First-principles data

Crystal	Symmetry	System	Method	Remark	Specific surface energy [J/m²]
Zn2SiO4	Pbam	(010) surface, 14.0 Å film	LDA	doubtful: it includes the strain energy of another functional's geometry	1.54
orthorhombic HgMgTe₃Zn	Imm2, #44	(100) slab, t_film = 4.5 Å	GGA-PBEsol	-	0.24
rhombohedral GeO₄Zn₃	R3m, #160	(11-20) slab, t_film = 6.8 Å	GGA-PBE	-	0.45
tetragonal rubidium tetrachlorocadmate (Rb₂CdCl₄)	I4/mmm, #139	(100) slab, t_film = 7.8 Å	r²SCAN	doubtful: it includes the strain energy of another functional's geometry	0.20
C14 Be₂V	-	(10-10) slab, t_film = 7.5 Å	GGA-PBEsol	-	3.01
hexagonal AlInS₃	P6₃/mmc, #194	(10-10) slab, t_film = 6.8 Å	GGA-PBEsol	doubtful: it includes the strain energy of another functional's geometry	0.29
WMo	Cmmm	(010) surface, 6.7 Å film	LDA	doubtful: it includes the strain energy of another functional's geometry	3.66
rhombohedral NiPd	R-3m, #166	(11-20) slab, t_film = 5.3 Å	PET-OMat-S (machine-learned potential)	-	1.77
δ-WN	P-6m2	(11-20) surface, 7.2 Å film	GGA-PBE	-	1.75
MgSiO3	C2/m	(100) surface, 20.7 Å film	rigid-ion Morse (force field)	-	1.23
monoclinic tungsten diphosphide (WP₂)	C2/m, #12	(100) slab, t_film = 3.7 Å	PET-OMAD-S (machine-learned potential)	-	1.72
anti-CdI2-type Ti2O	P-3m1	(10-10) surface, 7.7 Å film	LDA	doubtful: it includes the strain energy of another functional's geometry	2.99
rhombohedral Al₄Ir₂NiRu	R-3m, #166	(10-10) slab, t_film = 6.0 Å	GGA-PBE	doubtful: it includes the strain energy of another functional's geometry	2.27
hexagonal molybdenum phosphide (MoP)	P-6m2, #187	(11-20) slab, t_film = 6.4 Å	GGA-PBEsol	-	2.67
monoclinic Al₂As₃GaInSb	Cm, #8	(010) slab, t_film = 8.3 Å	PET-OMAD-S (machine-learned potential)	-	0.60
monoclinic GeO₄Si	C2, #5	(001) slab, t_film = 12.7 Å	GGA-PBEsol	-	1.27